Computed values

Task: estimate the DD-PBE0 on HSE06 geometries result for As on N's site next to Be on Ga's site in wurtzite GaN (P63mc) (charge 0, spin 1/2, about Cs symmetry, nucleus: Ga with 3 N at 1.92 to 1.93 Å and 1 As at 2.30 Å, 2.3 Å from the atom with the most spin).
Answer: ⁶⁹Ga nuclear quadrupole coupling eQV_zz/h 14.3 MHz and net unpaired spin inside the atomic Voronoi polyhedron 0.016 electrons